Calculated properties

* Fe1 La1 Ru1 Si2 [I4̄m2]: PET-OMat-S (machine-learned potential) lowest optical phonon at the zone centre (negative if imaginary) 130.1 cm⁻¹
* Ir3Co4 [Imm2]: PBEsol (remark: not the ground state) density of states within about 0.2 eV of the Fermi level 1.335 states/eV per atom, spin polarisation near the Fermi level -12.01 %, largest spin moment on one atom 1.573 μB